crystal & space group & functional & result \\
\hline
HfTiTa4Nb2C8 & P-1 & r2SCAN meta-GGA & average distance d$_{avg}$ from Hf to the 6 nearest atoms 2.265 Å \\
HfZr5CN5 & Cm & r2SCAN meta-GGA & average distance d$_{avg}$ from Hf to the 6 nearest atoms 2.275 Å; average distance d$_{avg}$ from Zr to the 6 nearest atoms 2.303 Å \\
orthorhombic Ba$_2$SrHf$_2$TiO$_9$ & Cmmm & r2SCAN meta-GGA & average distance d$_{avg}$ from Hf to the 6 nearest atoms 2.069 Å \\
triclinic calcium hafnium tin oxide Ca$_4$Hf$_3$SnO$_{12}$ & P$\bar{1}$ & DFT-LDA & average distance d$_{avg}$ from Hf to the 6 nearest atoms 2.055 Å \\
HfTiGe2O8 & Immm & DFT (PBE) & average distance d$_{avg}$ from Hf to the 6 nearest atoms 2.069 Å \\
orthorhombic tungsten hafnium titanium oxide W$_2$HfTiO$_8$ & Pmmm & r2SCAN meta-GGA & average distance d$_{avg}$ from Hf to the 6 nearest atoms 2.057 Å \\
HfZr5C2N4 & Pm & r2SCAN meta-GGA & average distance d$_{avg}$ from Hf to the 6 nearest atoms 2.299 Å; average distance d$_{avg}$ from Zr to the 6 nearest atoms 2.312 Å \\
monoclinic hafnium(IV) bromide (HfBr$_4$) & P2/c & r2SCAN+D3(BJ) & average distance d$_{avg}$ from Hf to the 6 nearest atoms 2.624 Å \\